Computed values

Within r2SCAN shifted to the HSE06 gap, K₃Ru₂O₆ (potassium ruthenium oxide) (R3, rhombohedral) is found to have an α_direct at λ = 589 nm of 37 per μm. Within r2SCAN + spin-orbit coupling, hole carriers in BaZnSn intermetallic (P6₃/mmc, hexagonal) (remark: The undoped crystal's own electrons and holes change the coefficient by 10 μV/K or more up to 10²⁰ per cm³ at 300 K, up to 10²⁰ at 600 K and up to 10²¹ at 900 K, and the second set's often at heavier doping and lower temperature too. Those values, of which some even have their sign reversed, hang on the overlap, and on giving electrons and holes the same relaxation time. r2SCAN can close a real gap) is found to have a S at carrier concentration 1e+18 cm⁻³ and T = 300 K of -6 μV/K and a S at carrier concentration 1e+20 cm⁻³ and T = 300 K of -4 μV/K. Mn₂Ti₃O₈ (manganese titanium oxide) (C2/m, monoclinic) was studied in r2SCAN+U, where its root-mean-square displacement of oxygen atoms along a at 298 K equals 0.082 Å, its root-mean-square displacement of oxygen atoms along b at 298 K equals 0.078 Å and its u_rms,∥c(O, 298 K) equals 0.079 Å. Within r2SCAN+rVV10, HfTe3 (Cmcm) is found to have a visible light transmission (VLT) through a 10 nm film of 45 %. Within hybrid DFT (HSE06), an Ir substitutional on Al in amorphous aluminum-nitrogen (50 at.% Al and 50 at.% N) (site average) (remark: this method missed its lab check in oxides; a learned potential made the glass) is found to have a -2 → -1 charge transition level above the valence band top, atoms fixed in the relaxed structure of charge state -2 of 1.50 eV and a vertical trap depth below the conduction band edge for q = -2 → -1 of 2.04 eV. Within DFT (r2SCAN), Pd6AuBi (P4/mmm) is found to have an absolute value of the nuclear quadrupole coupling constant of bismuth of 2.36 MHz and a frequency of the uppermost Bi NQR line of 0.393 MHz. Hole carriers in elpasolite Rb₂KInF₆ was studied in HSE06 + spin-orbit coupling, where its peak thermoelectric power factor per relaxation time at room temperature equals 37 ×10¹⁰ W/(m K² s), its peak thermoelectric power factor per relaxation time at 600 K equals 41 ×10¹⁰ W/(m K² s) and its peak thermoelectric power factor per relaxation time at 900 K equals 37 ×10¹⁰ W/(m K² s). A Fe substitutional on Cu in Cu₂WO₄ (copper tungsten oxide) (P1̄, triclinic) (Wyckoff site 2i, x = 0.22, y = 0.7, z = 0.4) was studied in r2SCAN with HSE06 band edges, where its (-/0) acceptor level below the conduction band equals 0.06 eV. Ni₆Rh₅Pt intermetallic (Immm, orthorhombic) was studied in r2SCAN + spin-orbit coupling, where its Pt orbital magnetic moment (spin quantization axis along b) equals 0.102 Bohr magnetons. P-43m Cu3NbSe4(110) on I-42d CdSiAs2(110) was studied in r2SCAN+rVV10, where its work of separation W_sep equals 0.64 J/m² and its interface dipole equals 1.46 eV. Within DFT (r2SCAN), Na₂BO₂(OH) (Pnma, orthorhombic) (T = 300 K) is found to have a median mean free path Λ of thermal energy carriers of 4.1 nm and a median relaxation time τ of the heat carriers of 1.4 ps. Within r2SCAN + spin-orbit coupling, TiMnB₄ (titanium manganese boride) (P6/mmm, hexagonal) is found to have a magnetocrystalline anisotropy constant of -0.67 MJ/m³ and a magnetocrystalline anisotropy (MCA) of -0.20 meV per magnetic atom. Within r2SCAN+rVV10, HgInBr (mercury indium bromide) (P4/nmm, tetragonal) is found to have a principal component of the electric field gradient at the mercury site of 11.2 ×10²¹ V/m², a Hg quadrupolar asymmetry parameter ηQ of 0.00, an absolute value of the nuclear quadrupole coupling constant of mercury of 105 MHz and a frequency of the uppermost Hg NQR line of 52.4 MHz. Within DFT (r2SCAN), Ta3Au (P4/mmm) is found to have a principal component of the electric field gradient at the gold site of -16.3 ×10²¹ V/m², an Au quadrupolar asymmetry parameter ηQ of 0.00, an absolute value of the nuclear quadrupole coupling constant of gold of 215 MHz and a frequency of the uppermost Au NQR line of 108 MHz. TaNiIrZn (I-4m2) was studied in DFT (r2SCAN), where its principal component of the electric field gradient at the iridium site equals -12.0 ×10²¹ V/m², its Ir quadrupolar asymmetry parameter ηQ equals 0.00, its absolute value of the nuclear quadrupole coupling constant of iridium equals 236 MHz and its frequency of the uppermost Ir NQR line equals 118 MHz. Within r2SCAN + spin-orbit coupling, Fe₂Pd₉In intermetallic (P4/mmm, tetragonal) is found to have a magnetocrystalline anisotropy constant of -0.21 MJ/m³ and a magnetocrystalline anisotropy (MCA) of -0.11 meV per magnetic atom.